compound; system; theory; remark; log10 of the per-bond transition state theory rate in s⁻¹ at 80 °C in 1 M etchant
reaction of the Cl⁻ anion with Ga(OH)2(H2O)–NHGa(OH)2(H2O) (model compound for GaN) that cleaves the Ga–N linkage in water; 3 added explicit waters, c(etchant) = 1 mol/L, via initial addition of the new group to the metal; ωB97M-V/C-PCM//B3LYP-D4; "this method missed its lab check; the change with temperature is unreliable; the metal has fewer neighbors than in many solids, so may react far more easily than its film; the metal may hold too few waters; ωB97M-V's barriers on metals are below measured ones; forms with a further bridge, which can be much lower, were left out"; 6.0